Within LDA, MoWS4 in P-6m2 (+2% (0001) biaxial strain) is found to have an atomic volume of 17.5 Å³/atom.